DFT results

r2SCAN+rVV10 and r2SCAN run on Hf2TeS6 (C2/m, #12) finished: polaronic hole mass = 1.9 m_e
r2SCAN shifted to the HSE06 gap run on NaBaMoN3 (C2/c) finished: direct optical absorption coefficient α at λ = 589 nm = 3.2 per μm
r2SCAN+rVV10 run on NH4NaPO3F·H2O (Pc) finished: rms vibrational amplitude of O in the a direction at 298 K = 0.137 Å, RMS atomic displacement (O, b axis, 298 K) = 0.146 Å, rms displacement of O along c at 298 K = 0.138 Å, rms vibrational amplitude of N in the a direction at 298 K = 0.139 Å, RMS atomic displacement (N, b axis, 298 K) = 0.137 Å, rms displacement of N along c at 298 K = 0.141 Å
r2SCAN with HSE06 band edges run on Ba2Nb2O7 (Cmc2_1, #36), interstitial Ba (Ba_i), in the growth limit that most favours this defect finished: defect formation energy E^f for a mid-gap Fermi level = 0.30 eV
r²SCAN run on Sc2VCo3 (P6_3/mmc, #194) finished: second-order elastic constant C13 = 86.5 GPa, second-order elastic constant C33 = 227 GPa
r²SCAN run on Mg16AuZn12 (Cm, #8), Au-197 Moessbauer spectrometry finished: Mössbauer quadrupole splitting of gold = 1.44 mm/s, electric field gradient Vzz at Au = 13.3 ×10²¹ V/m², electric field gradient asymmetry η at the gold nucleus = 0.35
r2SCAN+rVV10 run on AuAmBr6 (C2/m, #12) finished: electric field gradient Vzz at Au = -8.33 ×10²¹ V/m², electric field gradient asymmetry η at the gold nucleus = 0.50, Au quadrupolar coupling magnitude = 110 MHz, highest pure quadrupole resonance frequency of gold = 57.4 MHz
r2SCAN + SOC run on Aurivillius-phase Bi2W2O9 (Pbcn, #60), hole transport finished: S (600 K, doping 1e+18 cm⁻³) = 783 μV/K, S (600 K, doping 1e+19 cm⁻³) = 584 μV/K, S (600 K, doping 1e+20 cm⁻³) = 387 μV/K, S (600 K, doping 1e+21 cm⁻³) = 200 μV/K
HSE run on TlNdP4O12 (P2_1/c, #14) (remark: 4f levels left out) finished: calculated Eg^SOC = 6.27 eV, calculated Eg^dir (with SOC) = 6.35 eV
r²SCAN run on Ca2Au4Zn5 (Fmmm, #69) finished: electric field gradient Vzz at Au = -14.6 ×10²¹ V/m², electric field gradient asymmetry η at the gold nucleus = 0.19
r2SCAN+rVV10 run on monolayer WSSe (S side down) on Ag(100) finished: vacuum-level shift ΔE_vac upon sheet adsorption = -0.484 eV
r2SCAN+U run on Cu2CoF6 (Cc), at 300 K finished: frequency at which the normalised accumulated lattice thermal conductivity reaches 50% = 48 1/cm, frequency at which the normalised accumulated lattice thermal conductivity reaches 90% = 287 1/cm
r2SCAN+rVV10 with HSE06 band edges run on cubic C(111) contacted by orthorhombic Ga(001) (remark: this method failed a lab check: a barrier's change between two metals on one substrate) finished: n-SBH = 4.11 eV, p-SBH = 1.20 eV
r²SCAN run on SrMg5Ir2 (Immm, #71), Ir-193 Moessbauer spectrometry finished: Mössbauer quadrupole splitting of iridium = -0.65 mm/s, electric field gradient Vzz at Ir = -3.77 ×10²¹ V/m², electric field gradient asymmetry η at the iridium nucleus = 0.90
r²SCAN run on CuMnTeS (R3m, #160) finished: rms displacement of Cu along c at 298 K = 0.135 Å, rms displacement of Cu perpendicular to c at 298 K = 0.136 Å, rms displacement of Mn along c at 298 K = 0.137 Å, rms displacement of Mn perpendicular to c at 298 K = 0.124 Å, rms displacement of Te along c at 298 K = 0.122 Å, rms displacement of Te perpendicular to c at 298 K = 0.120 Å
r²SCAN run on Sr2PtGa3 (Fmmm, #69) finished: visible light transmission (VLT) through a 10 nm film = 43 %